[vdW-DF3-opt2] Sc5AlN6 [P-3m1], neutral oxygen in an interstitial position, 48-atom simulation cell: calculated electronic gap between occupied and empty levels = 0.096 eV
[PET-OMat-S (machine-learned potential)] NiHfAs2 [P4/nmm]: arithmetic mean of the Voigt and Reuss shear moduli = 42.76 GPa, aggregate Young's modulus Y (VRH) = 115.6 GPa, elastic constant C11 = 180.4 GPa, elastic constant C12 = 89.32 GPa, elastic constant C13 = 119.8 GPa, elastic constant C33 = 147.4 GPa
[PET-OMat-S (machine-learned potential)] V2ZnN [R-3m]: elastic constant C44 = 71.86 GPa, Poisson's ratio from the Hill-averaged bulk and shear moduli = 0.262, polycrystalline longitudinal elastic wave velocity v_l = 6.229 km s⁻¹, S-wave velocity of the polycrystalline material = 3.535 km s⁻¹, θ_D from elastic constants = 513.0 K
[DFT-r2SCAN] Sr3Ca3Zn4Ga2 [P3m1]: mass density = 4.045 g cm⁻³, mean nearest-neighbour (NN) spacing = 3.238 Å, lattice parameter a = 5.327 Å, unit-cell edge length c = 13.10 Å, average distance d_avg from Ca to the 8 nearest atoms = 3.266 Å, average distance d_avg from Sr to the 8 nearest atoms = 3.266 Å
[DFT-PBEsol] IrNiGe2 (010) [Pmc2_1], film thickness 11.9 Å: calculated bandgap energy = 0.00 eV
[DFT-PBEsol] MnNi5Zn6 [Immm], (001) surface, 16.9 Å film: net magnetization = 0.29 Bohr magnetons per atom
[HISS] RhGeTe (100) [Pbca], film thickness 9.5 Å: CBM depth below vacuum = 4.75 eV
[PET-OMat-S (machine-learned potential)] Ti2Se [C2/m]: formation energy from the elements = -0.80 eV/atom